Simulation summary

When a (0001)-cut slab of Ti3In (with a thickness of about 7 Å) is calculated with PBE, the D(E) averaged from about 0.2 eV below to about 0.2 eV above E_F is 2.225 states/eV per atom.